Simulation summary

## reaction Hf(MeCp)2* → Hf(cyclo[C(CH2)CHCHCHCH])(MeCp)* + H* on Si-terminated HfSi(210) (axes b < c < a)
harmonic transition-state theory on optB88-vdW//rev-vdW-DF2 results
remark: the same calculation in rev-vdW-DF2 missed its lab check on barriers; an adsorbate's ring lies on the surface, and has nearly left its metal; the barrier may be too low, as DFT didn't follow the whole path
log10 of the site-normalized backward rate constant in s⁻¹ at unit coverages, 300 °C: 3.2